DFT (PBEsol) predicts that Re diffusion along the (11-21)[1-100] symmetric tilt grain boundary in hcp Ru (remark: the same calculation in r2SCAN missed its lab check) has a substitutional rhenium energy relative to the most stable rhenium state there of 0.00 eV and a ΔE(Re_Ru–V_Ru) vs. the lowest-energy Re configuration there of 2.05 eV. r2SCAN meta-GGA predicts that Re lattice diffusion in bcc W (remark: this method missed its lab check) has a substitutional rhenium energy relative to the most stable rhenium state there of 0.00 eV and a ΔE(Re_W–V_W) vs. the lowest-energy Re configuration there of 3.34 eV.